Calculated properties

According to HSE06, Hf substituting for Y in YNi3Zn2 [Cmmm] (1 in 6) has a substitution energy of 0.7 eV.
At the HSE06 level, a (010) film of Ag2SnSe3 (around 13 Å thick, {110} surface in the parent cubic setting) (remark: doubtful) shows a calculated Eg^dir of 0.329 eV.
At the r2SCAN level, a neutral vacant In site (VIn) (site 3 of 3) in In5Sn3 [No. 123] (supercell of 32 atoms) (remark: doubtful) shows a D(E) averaged from about 0.4 eV below to about 0.4 eV above EF of 0.453 states/eV per atom.
At the HISS level, InGa4NAs4 [No. 160] (remark: doubtful: the gap is so narrow that the bands may be inverted) shows a hole eff. mass (directional harmonic avg.) of 0.113 m_0.
At the HSE12s+SOC level, RuPt2Al4 [No. 166] shows a D(E) averaged from about 0.2 eV below to about 0.2 eV above EF of 0.224 states/eV per atom.
According to BLYP, the (100) surface plane of HfRuSi [No. 62] (15.9-Å-thick slab) has a D(E) averaged from about 0.2 eV below to about 0.2 eV above EF of 0.622 states/eV per atom.
According to HSE06, Y3ZrIr8 [Cm] (remark: doubtful: the average over energy may be far from the value at the Fermi level itself, and can even change the other way) has a D(E) averaged from about 0.4 eV below to about 0.4 eV above EF of 0.517 states/eV per atom.
At the r2SCAN+rVV10 level, PdNiSn4 [No. 14] shows a D(E) averaged from about 0.4 eV below to about 0.4 eV above EF of 0.347 states/eV per atom.